Simulation summary

Within PBE, InAl2GaO6 in R3 is found to have a formation energy referenced to the R3 phases of InGa<sub>3</sub>O<sub>6</sub> and InAl<sub>3</sub>O<sub>6</sub> of 0.887 meV atom⁻¹.

Within LDA, ordered In<sub>0.5</sub>Al<sub>0.5</sub>GaO<sub>3</sub> in R3, No. 146 (remark: doubtful: it includes the strain energy of another functional's geometry) is found to have a formation energy referenced to the R3 phases of InGa<sub>3</sub>O<sub>6</sub> and InAl<sub>3</sub>O<sub>6</sub> of 4.740 meV atom⁻¹.